BEEF-vdW on rev-vdW-DF2 geometries gives an ordered monolayer of the thiol C12H23F3S (R-SH → RS* + H*, R = 12,12,12-trifluorododecyl, H* on a surface anion) on HfO2(-111) (monoclinic, clean surface) (coverage 4.58 molecules nm⁻², 2 per surface cell) (remark: this kind of calculation missed its lab check; such changes were mostly too negative; protons moved, so the layer isn't quite the equation's product) a coating-induced work function change Δφ from the vacuum level shift under flat-band conditions of 1.78 eV. r2SCAN+rVV10 on rev-vdW-DF2 geometries predicts that an ordered monolayer of the phosphonic acid C11H23O3P (R-PO(OH)2 → RPO3H* + H*, R = undec-10-enyl, H* on a surface anion) on bare (111) surface of Cu2O (coverage 3.23 molecules nm⁻², 1 per surface cell) (remark: this kind of calculation missed its lab check; such changes were mostly too negative; a non-stoichiometric surface may be more stable; includes a rearrangement of the surface) has a coating-induced work function change Δφ from the vacuum level shift under flat-band conditions of -0.68 eV. optB88-vdW on rev-vdW-DF2 geometries predicts that an ordered monolayer of the thiol C4H10S (R-SH → RS* + H*, R = butyl, H* on a surface anion) on bare rutile SnO2(110) (coverage 2.33 molecules nm⁻², 1 per surface cell) (remark: this kind of calculation missed its lab check; sensitive to the slab's thickness; such changes were mostly too negative) has a coating-induced work function change Δφ from the vacuum level shift under flat-band conditions of -1.33 eV. optB88-vdW on rev-vdW-DF2 geometries predicts that an ordered monolayer of the sulfonic acid C6H6O3S (R-SO3H → RSO3* + ½ H2, R = phenyl) on bare W(110) substrate (coverage 4.72 molecules nm⁻², 2 per surface cell) (remark: this kind of calculation missed its lab check; such changes were mostly too negative; noisy by about 0.05 eV) has a work-function modification Δϕ due to the coating of -3.18 eV.